DFT results

According to r2SCAN, Y7B in P21 has a volume of 30.9 Å³ per atom.